Computed values

## α-cristobalite SiO2 (101) with silanol number αOH = 4.9 nm⁻² (single silanols), surface O atom (bonded to Si, and to Si of the adsorbate; 0.3 Å below the adsorbate-free surface's top heavy atom) beside the adsorbed product of the step O-Si(nPr)Cl2* + H → O-SiCl2* + C3H8 (earlier: Si(nPr)Cl3 binds at O-H and loses Cl as HCl), adsorbed at a surface density of 0.61 × 10¹⁴ per cm²
r2SCAN on r2SCAN+rVV10 geometries results
remark: the product may have lower forms
ground-state QTAIM charge of O: -1.62 e
Bader charge of O with the core hole (hole charge included): -0.93 e

## monoclinic HfO2 (space group P21/c), As on Hf's site, charge +1, atom: O with 3 Hf at 2.04 to 2.09 Å, 2.9 Å from the defect
r²SCAN results
O Bader charge q (ground state): -1.28 e
defect-induced change in the Bader charge on oxygen: 0.07 e

## bare α-Al2O3(0001), O atom (bonded to C, and to Al of the surface) of intact adsorbed acetone, coverage 0.73 per nm²
r2SCAN on r2SCAN+rVV10 geometries results
ground-state QTAIM charge of O: -1.29 e